First-principles data

Crystal	System	Method	Remark	Harmonic wavenumber [cm-1]
(101) surface of α-cristobalite SiO2 with 4.9 Q³ silanols/nm²	band of the O-H stretch of hydrogen-bonded OH bonded to Si (one mode per cell) at the reacting site before the step O-MoCl4* + SiH4 → O-MoHCl3* + SiH3Cl (earlier: MoCl5 binds at O-H and loses Cl as HCl), 1.6 nm² supercell	DFT (PBEsol)	such values missed their lab check in r2SCAN+rVV10	3428